Simulation summary

gas-phase dissociation ScH(OMe)2⁺ → ScH(OMe) + OCH3⁺ (rearranged)
functional: ωB97M-V//ωB97X-D3(BJ)
remark: not checked against measurements
dissociation energy at 0 K: 3.47 eV